Simulation summary

formula; case; method; remark; reaction energy from the separated reactants to the adsorbed products [eV]
clean (0001) facet of Ru; "reaction RuO4 → RuO4* (between the inhibitors) at a full inhibitor layer of butanal (bound by butanal → C4H7O* + ½ H2; 3.8 per nm²), in-plane cell area 1.57 nm²"; rev-vdW-DF2//r2SCAN+rVV10; "not checked against measurements; the inhibitors move aside, over an unknown barrier"; -3.04